Calculated properties

* antimony oxybromide (#129), nanosheet, N = 2 layers: hybrid DFT (HSE06) CBM depth below vacuum 4.86 eV